Crystal	Space group	Method	Remark	Formation energy [eV per atom]	experiment
KSO₄	#2	GGA-PBEsol	-	-1.59	formation enthalpy = -454.5 kcal/mol for K2S2O8, or -1.642 eV/atom
TiVNi2Si4	I4/mmm	N12	doubtful: it includes the strain energy of another functional's geometry	-0.65	-
In₂GeSTe₂	#107	r²SCAN	-	-0.27	-
RhTi₂Si₂	#12	GGA-PBEsol	-	-0.90	-
beta-RbSiH₃	-	PET-OMAD-S (machine-learned potential)	-	-0.16	-
ordered Mg₀.₅Zn₀.₅Pb₂SnSe₂S₂	#6	GGA-PBEsol	-	-0.58	-
ordered W₀.₅Mo₀.₅Te₂	#35	MS1	doubtful: it includes the strain energy of another functional's geometry	-0.17	-
ordered CsMg₀.₅Zn₀.₅AgS₂	#21	r2SCAN-L	-	-1.04	-